Calculated properties

r2SCAN run on Zn2IrTi (F-43m), Ta_Ti defect, substitution level 1/8 finished: lattice parameter a = 6.122 angstrom, average nearest-neighbor distance at the 8-coordinate dopant site = 2.675 angstrom, change in average atomic volume = 0.519 %